Simulation summary

C$_6$Mo$_3$Si$_2$Ti [P3m1] / HSE06 (remark: doubtful: it includes the strain energy of another functional's geometry) / ΔE$_f$: 0.24 eV per atom
Ba$_2$CaOP$_2$Sr [Cmcm] / AM05 / volume: 26.6 Å³ per atom
NbNi6Si [P4/mmm] / PET-OMat-S (machine-learned potential) / bulk modulus B: 214 GPa
Pb$_6$STe$_5$ [C2/m], +2% isotropic strain within the (010) plane / r²SCAN / volume: 34.3 Å³ per atom
Ag$_8$Ni [I4/mmm] / PET-OMat-S (machine-learned potential) / ΔE$_f$: 0.07 eV per atom
1T-PtTe$_2$, +1% isotropic strain within the (0001) plane / PET-OMat-S (machine-learned potential) / E$_{strain}$: 2.230 meV atom⁻¹ / average in-plane stress (σ$_{xx}$ + σ$_{yy}$)/2 (tensile > 0): 1.373 GPa
Pb$_7$Se$_4$SnTe$_4$ [Pm] / rev-vdW-DF2 / ΔE$_f$: -0.46 eV per atom
Cu$_2$HfTe$_3$ [C2/m], uniaxially strained by -1.2% along [100] / r²SCAN / E$_{strain}$: 0.941 meV atom⁻¹ / uniaxial stress (+ tensile, − compressive): -0.963 GPa
hexagonal Be$_3$N$_2$, +3% biaxial strain parallel to (0001), zero out-of-plane strain / optB88-vdW / average electron effective mass: 0.36 m_0
CoCuSn$_3$ [P6$_3$mc] / SCAN+rVV10 / density of states within about 0.2 eV of the Fermi energy: 0.372 states/eV per atom
AgAuPd$_2$W$_2$ [Imma] / OFR2 / density of states within about 0.4 eV of the Fermi energy: 0.466 states/eV per atom
NaNbO$_6$W [P-42$_1$m], +1% biaxial strain parallel to (001), zero out-of-plane strain / PET-MAD-S 1.6 (machine-learned potential) / E$_{strain}$: 2.370 meV atom⁻¹ / average in-plane stress (σ$_{xx}$ + σ$_{yy}$)/2 (tensile > 0): 2.988 GPa
CaLaY2Te4 [Imma], Imma order with 62% unlike pairs / PBEsol / bulk modulus B: 59 GPa
Cu$_2$SbSn [P-6m2] / OFR2 / density of states within about 0.2 eV of the Fermi energy: 0.385 states/eV per atom
Tb3Cr4Ni9C2 [P6/mmm] / PBE / lattice parameter along the a axis: 5.081 Å / lattice constant c: 10.92 Å
In$_6$S$_3$Se$_2$Te [P3m1], uniaxially strained by -2% along [11-20] / rev-vdW-DF2 / volume: 28.9 Å³ per atom
TiTaRe2Mo2 [Imm2] / HSE06 / calculated band gap: 0.00 eV
BaNaTe$_3$Y [Cmcm] / BLYP / volume: 36.8 Å³ per atom
Zn2SnGeP4 [C2], C2 order / SevenNet-l3i5+D3(BJ) (machine-learned potential) / ΔE$_f$: -0.18 eV per atom
K$_2$S$_7$SeSn$_4$ [P1], +2% isotropic strain within the (010) plane / r²SCAN / hole effective mass (harmonic mean over directions): 2.741 m_0 / E$_{strain}$: 2.620 meV atom⁻¹ / average in-plane stress (σ$_{xx}$ + σ$_{yy}$)/2 (tensile > 0): 0.721 GPa
Ba$_2$NiPdSb$_2$ [P-6m2] / r²SCAN / magnetization M: 0.08 Bohr magnetons per atom
Ba2ZrTiN4 [P4mm] / HSE06 / calculated band gap: 1.95 eV
As$_6$Ca$_4$Cu$_8$GeSn [I-42m] / r²SCAN / volume: 17.9 Å³ per atom
Ba$_2$GeHfO$_6$ [P4/mmm] / evGW0@PBEsol / calculated direct band gap: 5.246 eV / median optical transition energy: 11.67 eV